Computed values

Task: estimate the r²SCAN+rVV10 with HSE06 band edges result for I41/amd YSi2(001) on Pnma PrScO3(101) (remark: this method failed a lab check: a barrier's change between two metals on one substrate; 4f levels left out).
Answer: electron barrier 2.31 eV and hole barrier 3.76 eV

Task: estimate the r²SCAN+rVV10 result for a MoₓW₁₋ₓSe₂ (x = 0.75)/WSTe van der Waals heterostructure.
Answer: binding energy 18.32 meV/Å², spacing 3.73 Å and interface dipole 0.136 eV

Task: estimate the HSE06 + spin-orbit coupling result for InP0.75Sb0.25/CdS0.625Se0.375 on CdS0.3125Se0.6875(110) (remark: this method failed a lab check: barrier for electrons).
Answer: electron barrier from the first layer into the second -0.123 eV

Task: estimate the r²SCAN with hybrid band edges result for SiGe with an Al₀.₆Hf₀.₄O₁.₇ overlayer (remark: a learned potential made the glass; this method failed its lab check).
Answer: electron barrier 2.112 eV and hole barrier 3.82 eV